When Er on C's site in 4H-SiC (4H polytype, quasi-cubic (k) C site, charge +2, 1 unpaired electron, Er relaxed off the site, no free-carrier scattering, averaged over directions) is calculated with PBEsol (partly with r2SCAN force constants) + T-matrix and Boltzmann transport (remark: the same calculation in r2SCAN missed its lab check on dopants that give free carriers; the defect's scattering is probably a little low; leaves out scattering by the defect's spin or reorientation; from a small supercell, whose images affect the defect strongly), the 300 K lattice thermal conductivity at a defect density of 1E17 cm-3 is 416 W/(m·K), the κL at 300 K with 1 × 10¹⁸ defects/cm³ is 368 W/(m·K), the lattice thermal conductivity (LTC) with 1 × 10^19 defects/cm^3 at T = 300 K is 227 W/(m·K) and the lattice thermal conductivity (LTC) with 1 × 10^20 defects/cm^3 at T = 300 K is 78.1 W/(m·K).